| Compound | Space group | Method | Computed E_gap [eV] |
|---|---|---|---|
| LiLuO2 | I41/amd | DFT-HSE06 | 5.90 |
| LaBi2O4I | P4/mmm | DFT-HSE06 | 2.09 |